DFT (r2SCAN) gives Nb6Al7 (R-3m) a reflectivity at 450 nm of 52 %, a reflectivity at 550 nm of 55 %, a reflectivity at 633 nm of 56 % and a reflectivity at 650 nm of 57 %.
DFT (r2SCAN) predicts that SrMg₄Ag (Pmma) has a reflectivity at 450 nm of 76 %, a reflectivity at 550 nm of 77 %, a reflectivity at 633 nm of 73 % and a reflectivity at 650 nm of 72 %.